Calculated properties

DFT-r2SCAN run on RhPmTe [F-43m, cubic] finished: energy separation between the two highest valence bands = 0.00 eV
DFT-r2SCAN run on ReSr2LiN4 [P2_1/m, monoclinic] finished: energy separation between the two highest valence bands = 0.19 eV
r²SCAN+rVV10 run on RbGeAs [R3m, rhombohedral] finished: energy separation between the two highest valence bands = 0.96 eV
r²SCAN+rVV10 run on Sn2MgCaSe4 [P2/m, monoclinic] finished: energy separation between the two highest valence bands = 1.26 eV
r²SCAN+rVV10 run on Ge2SiSe4 [P2_1/c, monoclinic] finished: energy separation between the two highest valence bands = 0.23 eV
r²SCAN+rVV10 run on MgBa2AsP [Cmc2_1, orthorhombic] finished: energy separation between the two highest valence bands = 0.19 eV
r²SCAN+U+rVV10 run on K2MoO3(C2O4)·H2O [P2_1/c, monoclinic] finished: energy separation between the two highest valence bands = 0.00 eV
DFT-r2SCAN run on SiO2 (silica) [P2_1/c, monoclinic] finished: energy separation between the two highest valence bands = 0.00 eV
DFT-r2SCAN run on β-Li3TaO4 [C2/c] finished: energy separation between the two highest valence bands = 0.00 eV
r²SCAN+rVV10 run on PbSn2GeBr8 [P2/m] finished: energy separation between the two highest valence bands = 0.37 eV
r²SCAN+rVV10 run on Ca6Br5Cl7 [Amm2, orthorhombic] finished: energy separation between the two highest valence bands = 0.02 eV
r²SCAN+rVV10 run on Rb3Ho3ThTe8 [R-3m] finished: energy separation between the two highest valence bands = 0.00 eV
r²SCAN+rVV10 run on SnKCsS3 [C2/m, monoclinic] finished: energy separation between the two highest valence bands = 0.00 eV
DFT-r2SCAN run on Tl2H2F5 [P-1, triclinic] finished: energy separation between the two highest valence bands = 0.00 eV
r²SCAN+U run on HT-LCO finished: energy separation between the two highest valence bands = 0.43 eV
DFT-r2SCAN run on Dion–Jacobson perovskite Nb3Sr2RbO10 finished: energy separation between the two highest valence bands = 0.00 eV
r²SCAN+rVV10 run on Hg2Cs2GeBr4 [I4/mmm, tetragonal] finished: energy separation between the two highest valence bands = 1.67 eV
r²SCAN+rVV10 run on Zr2AgK3Se6 [C2/m, monoclinic] finished: energy separation between the two highest valence bands = 0.15 eV
DFT-r2SCAN run on V3RbO8 [P2_1/m, monoclinic] finished: energy separation between the two highest valence bands = 0.00 eV
DFT-r2SCAN run on MoAlLaO6 [P312, trigonal] finished: energy separation between the two highest valence bands = 0.09 eV
r²SCAN+rVV10 run on ScAg2NaBr6 [R3, rhombohedral] finished: energy separation between the two highest valence bands = 0.00 eV
r²SCAN+rVV10 run on BaSbTe2F [P4/nmm, tetragonal] finished: energy separation between the two highest valence bands = 0.00 eV
DFT-r2SCAN run on NaScSi2O6 [C2/c] finished: energy separation between the two highest valence bands = 0.13 eV
r²SCAN+rVV10 run on C12H9BrO [Cc, monoclinic] finished: energy separation between the two highest valence bands = 0.00 eV
r²SCAN+rVV10 run on C14H20BN [P2_1/m, monoclinic] finished: energy separation between the two highest valence bands = 0.10 eV
r²SCAN+rVV10 run on Ba3InBi3 [Cmce] finished: energy separation between the two highest valence bands = 0.01 eV
DFT-r2SCAN run on Ba2Nb6O15(TeO3)2 [C2/m] finished: energy separation between the two highest valence bands = 0.01 eV
DFT-r2SCAN run on NdLaS2F2 [P4mm, tetragonal] finished: energy separation between the two highest valence bands = 0.00 eV
DFT-r2SCAN run on Sr2Ta2O7 (strontium pyrotantalate) [Fd-3m, cubic] finished: energy separation between the two highest valence bands = 0.00 eV
r²SCAN+rVV10 run on Rb3NaTh2S6 [C2/m] finished: energy separation between the two highest valence bands = 0.00 eV
r²SCAN+rVV10 run on SbS2 [P21] finished: energy separation between the two highest valence bands = 0.08 eV
r²SCAN+rVV10 run on ScAgCs2Cl6 [Fm-3m, cubic] finished: energy separation between the two highest valence bands = 0.00 eV